Calculated properties

clean Ru(0001), reaction Ru(chd)(CO)3 → Ru(chd)(CO)2* + CO* (Ru(chd)(CO)3 = tricarbonyl(1,3-cyclohexadiene)ruthenium) at a full inhibitor layer of acetylacetone (enol) (bound by Hacac → C5H7O2* + ½ H2; 2.5 per nm²), lateral cell area: 1.57 nm² by rev-vdW-DF2//r2SCAN+rVV10 (remark: not checked against measurements; the inhibitors move aside, over an unknown barrier; the top may be a constrained point on the way into the layer) -> transition-state energy relative to the separated reactants 0.72 eV, shift of the transition-state energy by the inhibitor, inhibited less uninhibited surface, each at its best site 4.16 eV
organosilica glass (SiCOH) with Si:CH3 = 3:1 (model composition Si₃₀C₁₀O₅₅H₃₀), reaction Si-O + H2O → Si-OH + H-O of one molecule with one Si-O bond, one representative site, d(Si–O) = 1.6 Å, ∠Si–O–Si = 164°, attacked Si bound to 4 O, leaving O to 2 Si by rev-vdW-DF2 on r2SCAN+rVV10 geometries (remark: barely checked against measurements; the glass is a bond-switching model; probably about 0.2 eV too low, to judge by coupled cluster on molecules; a higher saddle may lie on the way) -> barrier height ΔE‡ relative to the infinitely separated molecule and glass 1.52 eV, E_act with respect to the molecule's most favorable state next to the bond 1.84 eV
non-crystalline HfO₂ with 6.7 surface OH groups per square nanometer, reaction O-[C3H9Si]* + HfCl4 → O-HfCl3* + [C3H9Si]Cl at a full inhibitor layer of (dimethylamino)trimethylsilane (bound by SiMe3(NMe2) + H* → SiC3H9* + C2H7N; 2.5 per nm²), less one molecule per cell,, lateral cell area: 1.19 nm² by rev-vdW-DF2//r2SCAN+rVV10 (remark: not checked against measurements; one patch of a glass that a learned potential made) -> transition-state energy relative to the separated reactants 0.10 eV, barrier height measured from the adsorbed state 2.16 eV, ΔE_r for forming the adsorbed products from the non-interacting reactants -1.01 eV, overall energy change of reaction from isolated reactants to isolated products -0.39 eV
w-CoO(0001) with a bridging OH density of 5.7 × 10¹⁴ cm⁻² (Co native oxide model), reaction HfCl4 → HfCl3* + Cl* at a full inhibitor layer of acetic acid (bound by AcOH + OH* → C2H3O2* + H2O; 5.7 per nm²), less one molecule per cell,, lateral cell area: 1.40 nm² by r2SCAN+rVV10 (remark: not checked against measurements; from a constrained structure, not a true saddle) -> transition-state energy relative to the separated reactants -1.87 eV, barrier height measured from the adsorbed state 0.28 eV, shift of the transition-state energy by the inhibitor, inhibited less uninhibited surface, each at its best site 0.89 eV
amorphous Al2O3 with 7.2 OH per nm², reaction [C2H5O]* + Mo(cht)(CO)3 → [C2H5O]Mo(cht)(CO)2* + CO (Mo(cht)(CO)3 = tricarbonyl(cycloheptatriene)molybdenum) at a full inhibitor layer of ethanol (bound by EtOH + OH* → C2H5O* + H2O; 5.4 per nm²), less one molecule per cell,, 1.11 nm² cell by HSE06-D3(BJ)//r2SCAN+rVV10 (remark: not checked against measurements; a spectator ligand has slipped on or left its metal; from a constrained structure, not a true saddle; one patch of a glass that a learned potential made; the slab has a lower form) -> transition-state energy relative to the separated reactants 0.39 eV, barrier height measured from the adsorbed state 1.34 eV
methylated amorphous SiO2 (a model of SiOCH), with 2.8 Si-CH3 and 1.4 OH per nm², carrying the product of O-H* + MoOF4 → O-MoOF3* + HF, reaction MoOF3* + H2 → MoHF3(OH)*, 1.45 nm² cell by r2SCAN+rVV10 (remark: not checked against measurements; one patch of a glass that a learned potential made; the reference surface relaxed to a lower form; the slab may have a lower form) -> transition-state energy relative to the separated reactants 2.00 eV, ΔE_r for forming the adsorbed products from the non-interacting reactants 0.98 eV
clean W(110), reaction Hf(NMe2)4 → C8H23HfN4* + H* (by C-H scission; Hf(NMe2)4 = tetrakis(dimethylamido)hafnium) at a full inhibitor layer of butanethiol (bound by BuSH → C4H9* + S* + ½ H2; 2.7 per nm²), less one molecule per cell,, lateral cell area: 1.48 nm² by optB88-vdW//r2SCAN+rVV10 (remark: not checked against measurements; an unconfirmed saddle) -> transition-state energy relative to the separated reactants -0.72 eV, barrier height measured from the adsorbed state 0.62 eV, shift of the transition-state energy by the inhibitor, inhibited less uninhibited surface, each at its best site 2.21 eV
bare C54 TiSi₂(001) surface, reaction HfCp2Cl2 → Hf(C5H5)2Cl* + Cl* (HfCp2Cl2 = dichlorobis(cyclopentadienyl)hafnium), lateral cell area: 1.57 nm² by rev-vdW-DF2//r2SCAN+rVV10 (remark: r2SCAN+rVV10 missed its lab check on barriers; the slab has a lower form) -> transition-state energy relative to the separated reactants -1.77 eV